Simulation summary

compound, symmetry, theory, result
Al3Mo4, "I4/mmm, no. 139", HSE06 hybrid DFT, theoretical electronic band gap 0.0 eV
CoMoVTi, "F-43m, no. 216", r2SCAN meta-GGA, V/N 13 Å³ per atom
Cs2H4AsP, "Imm2, no. 44", GGA-PBEsol, E_f -0.3 eV atom⁻¹
In2SrP2, "P63/mmc, no. 194", HSE06 hybrid DFT, theoretical electronic band gap 1.0 eV